Calculated properties

antifluorite Ir2P by r2SCAN meta-GGA -> signed distance to the hull of all other phases (positive above) -61 meV atom⁻¹, DOS(EF) 0.25 per eV per atom
Na2CuNbS4 in P-42m, No. 111 by r2SCAN meta-GGA -> bulk modulus B 14 GPa
LaNi2H6 in P6/mmm, No. 191 by r2SCAN meta-GGA -> V/N 8.4 A^3/atom
AgMoO2(AsO4) in P21/c, No. 14 by r2SCAN meta-GGA -> V/N 13.4 A^3/atom
pyrochlore Mn2In2O7 by r2SCAN meta-GGA -> density 6.53 g/cm³, signed distance to the hull of all other phases (positive above) -15 meV atom⁻¹, cohesive energy of the solid 4.78 eV atom⁻¹
K2Al2As2O7 in P63mc, No. 186 by r²SCAN+rVV10 -> heat of formation -2.35 eV atom⁻¹
Li3TlCl6 in R3 by r²SCAN+rVV10 -> lowest optic-mode frequency ω_opt,min 79 cm-1, ω_max(Γ) with LO–TO splitting 357 cm-1, total width Δω of the hyperbolic spectral ranges 99 cm-1, lowest IR-active phonon frequency 79 cm-1
Pb4AsSe3 in R-3m, No. 166 by r2SCAN meta-GGA -> density 8.27 g/cm³, signed distance to the hull of all other phases (positive above) 66 meV atom⁻¹, cohesive energy of the solid 3.18 eV atom⁻¹, DOS(EF) 0.45 per eV per atom